DFT results

1. gas-phase cleavage of the N⁺–Br bond in NBr⁺ to give N⁺ and Br: ωB97M-V//ωB97X-D3(BJ) (remark: not checked against measurements) dissociation energy at 0 K 6.16 eV
2. gas-phase fragmentation of CHCl⁺ to Cl⁺ and neutral CH: ωB97M-V//ωB97X-D3(BJ) (remark: not checked against measurements) dissociation energy at 0 K 7.94 eV
3. gas-phase dissociation SiBr(NMe2)⁺ → Si(NMe2) + Br⁺: ωB97M-V//ωB97X-D3(BJ) (remark: not checked against measurements) dissociation energy at 0 K 7.01 eV
4. gas-phase fragmentation of SbH₂(SH)⁺ to H⁺ and neutral SbH(SH): ωB97M-V//ωB97X-D3(BJ) (remark: not checked against measurements) dissociation energy at 0 K 7.14 eV
5. gas-phase dissociation Cu(nacnac)(CO)⁻ → Cu(CO)⁻ (as loosely held pieces) + nacnac, nacnac: N,N'-dimethyl-2,4-pentanediiminato: ωB97M-V//ωB97X-D3(BJ) (remark: not checked against measurements; a ground state's spin is unsure; more diffuse functions might bind the anion more; the ion is at best metastable) dissociation energy at 0 K 3.31 eV
6. gas-phase fragmentation of SeOCl₂⁺ to O⁺ and neutral SeCl₂: ωB97M-V//ωB97X-D3(BJ) (remark: not checked against measurements) dissociation energy at 0 K 6.59 eV
7. Au⁺ + PF₃ dissociation channel of gaseous Au(PF₃)⁺: ωB97M-V//ωB97X-D3(BJ) (remark: not checked against measurements; unsure, as CCSD(T) disagrees) dissociation energy at 0 K 2.41 eV
8. the gas-phase dissociation TiCpH2⁺ (rearranged) → TiCpH + H⁺: ωB97M-V//ωB97X-D3(BJ) (remark: not checked against measurements) dissociation energy at 0 K 9.51 eV
9. the gas-phase dissociation Ta(NEtMe)⁻ → Ta + NEtMe⁻: ωB97M-V//ωB97X-D3(BJ) (remark: not checked against measurements; an atom's spin-orbit lowering may be too small) dissociation energy at 0 K 2.97 eV
10. gas-phase dissociation InCl2(NiPr2)⁺ → InCl2 + NiPr2⁺ (rearranged): ωB97M-V//ωB97X-D3(BJ) (remark: not checked against measurements) dissociation energy at 0 K -0.04 eV
11. gas-phase fragmentation of GeCl₃(NCO)⁺ to Cl⁺ and neutral GeCl₂(NCO): ωB97M-V//ωB97X-D3(BJ) (remark: not checked against measurements) dissociation energy at 0 K 5.83 eV
12. the gas-phase dissociation NHiPr⁺ (rearranged) → NiPr⁺ (rearranged) + H, parent molecule: isopropylaminyl radical: ωB97M-V//ωB97X-D3(BJ) (remark: not checked against measurements) dissociation energy at 0 K 5.25 eV
13. the gas-phase dissociation TiOF2⁻ → TiOF + F⁻: ωB97M-V//ωB97X-D3(BJ) (remark: not checked against measurements; unsure, as CCSD(T) disagrees) dissociation energy at 0 K 4.78 eV
14. the gas-phase dissociation CHClBr⁻ → CHCl⁻ + Br: ωB97M-V//ωB97X-D3(BJ) (remark: not checked against measurements) dissociation energy at 0 K 3.22 eV
15. the gas-phase dissociation CHClBr⁻ → CHCl + Br⁻: ωB97M-V//ωB97X-D3(BJ) (remark: not checked against measurements; a ground state's spin is unsure) dissociation energy at 0 K 1.16 eV
16. gas-phase dissociation SnCl(OEt)⁻ → SnCl + OEt⁻: ωB97M-V//ωB97X-D3(BJ) (remark: not checked against measurements) dissociation energy at 0 K 2.90 eV
17. the gas-phase dissociation MoCl5(SH)⁺ (rearranged) → MoCl5 + SH⁺: ωB97M-V//ωB97X-D3(BJ) (remark: not checked against measurements) dissociation energy at 0 K 3.29 eV
18. gas-phase dissociation GaMe2(nPr)⁺ → GaMe(nPr)⁺ + CH3: ωB97M-V//ωB97X-D3(BJ) (remark: not checked against measurements) dissociation energy at 0 K 0.92 eV
19. the gas-phase dissociation IrCl2Br2⁺ → IrCl2Br + Br⁺: ωB97M-V//ωB97X-D3(BJ) (remark: not checked against measurements) dissociation energy at 0 K 4.13 eV
20. the gas-phase dissociation MoO2Cl(NEtMe)⁺ → MoO2(NEtMe) + Cl⁺: ωB97M-V//ωB97X-D3(BJ) (remark: not checked against measurements; the ion is at best metastable) dissociation energy at 0 K 8.32 eV
21. the gas-phase dissociation Nb(NtBu)(OH)3⁻ → Nb(NtBu)(OH)2 + OH⁻: ωB97M-V//ωB97X-D3(BJ) (remark: not checked against measurements) dissociation energy at 0 K 3.34 eV
22. the gas-phase dissociation RhCp(C2H4)2⁺ → RhCp(C2H4) + C2H4⁺: ωB97M-V//ωB97X-D3(BJ) (remark: not checked against measurements) dissociation energy at 0 K 5.04 eV
23. gas-phase dissociation Sc(OMe)⁻ → Sc + OCH3⁻: ωB97M-V//ωB97X-D3(BJ) (remark: not checked against measurements) dissociation energy at 0 K 3.31 eV
24. SOF₄⁺ → SF₄⁺ + O (gas phase): ωB97M-V//ωB97X-D3(BJ) (remark: not checked against measurements) dissociation energy at 0 K 3.17 eV
25. AsOBr⁺ → AsO⁺ + Br (gas phase): ωB97M-V//ωB97X-D3(BJ) (remark: not checked against measurements) dissociation energy at 0 K 0.69 eV
26. SH⁻ + WCl₅ fragmentation channel of gas-phase WCl₅(SH)⁻: ωB97M-V//ωB97X-D3(BJ) (remark: not checked against measurements; far from the other functionals) dissociation energy at 0 K 3.17 eV
27. the gas-phase dissociation Mg(NH2)(NEtMe)⁺ → Mg(NH2)⁺ + NEtMe: ωB97M-V//ωB97X-D3(BJ) (remark: not checked against measurements) dissociation energy at 0 K 2.87 eV
28. gas-phase dissociation HfCp(OMe)⁻ → HfCp⁻ + OCH3: ωB97M-V//ωB97X-D3(BJ) (remark: not checked against measurements) dissociation energy at 0 K 5.23 eV
29. gas-phase dissociation PH2(OSiMe3)⁻ → PH(OSiMe3)⁻ + H: ωB97M-V//ωB97X-D3(BJ) (remark: not checked against measurements; the ion is at best metastable) dissociation energy at 0 K 1.77 eV
30. the gas-phase dissociation Ta(NtBu)H2⁺ → Ta(NtBu)H⁺ + H: ωB97M-V//ωB97X-D3(BJ) (remark: not checked against measurements) dissociation energy at 0 K 2.94 eV
31. gas-phase dissociation CuCl(CO)⁻ → Cu(CO)⁻ (as loosely held pieces) + Cl: ωB97M-V//ωB97X-D3(BJ) (remark: not checked against measurements; a ground state's spin is unsure) dissociation energy at 0 K 4.91 eV
32. gas-phase dissociation RhCp(C2H4)2⁻ → Rh(C2H4)2 + Cp⁻: ωB97M-V//ωB97X-D3(BJ) (remark: not checked against measurements; the ion is at best metastable) dissociation energy at 0 K 1.44 eV